First-principles data

hybrid DFT (HSE06) run on c-Si, arsenic-zinc pair (As_Si–Zn_Si), charge +1, spin 1, about C3v symmetry, nucleus: Si with 4 Si at 2.35 to 2.36 Å, 5.95 Å from the atom with the most spin, mean of 3 alike (remark: the ground state is unsure; probably depends on the cell's size; the isotropic part lacks core polarization) finished: Si-29 contact hyperfine constant = -3.12 MHz, anisotropic HF interaction constant b for ²⁹Si (defined by A∥ = a + 2b) = -1.85 MHz